Computed values

| Crystal | System | Theory | Remark | Solute segregation energy, referenced to a substitutional site in bulk Cu (negative values favour segregation) [eV] |
|---|---|---|---|---|
| Ru at the Σ5 (310)[001] symmetric tilt grain boundary in fcc Cu | substituting for Cu 2.7 Å from the boundary plane, one solute atom per 0.81 nm² | r²SCAN | this method missed its lab check | 0.07 |